When a free-standing (101) film of 6 cation layers cut from tetragonal (P42/nmc) HfO2 (indexed on a 3.6 × 3.6 × 5.2 Å cell, bare, doped with 2 Sc for Hf and 1 O vacancy per 45 Å² cell, dopants in the middle layers) is calculated with LDA on r2SCAN+rVV10 geometries (remark: not checked against measurements; includes the doped film's leaving its phase), the solution energy (taking up bixbyite Sc2O3 and giving off monoclinic HfO2) is -0.075 eV per Sc and the vacuum-level step change abs(ΔE_vac(doped) − ΔE_vac(undoped)) is 0.20 eV.